First-principles data

r²SCAN run on cubic SrTiO3 (Pm-3m) with Ce on 3.7% of the Ti sites (6.2×10²⁰ cm⁻³), periodic array of neutral dopants, at the undoped r2SCAN lattice, no spin-orbit coupling (remark: not checked against measurements; forms that distort the whole host were lower) finished: mean energy of the Ce f level in the conduction band (above the valence band edge) = 3.37 eV, bottom of the Ce f level in the conduction band (above the valence band edge) = 2.91 eV, top of the Ce f level in the conduction band (above the valence band edge) = 3.95 eV, filling of the Ce f level in the conduction band = 0.0 %, share on Ce of the Ce f level in the conduction band = 57 %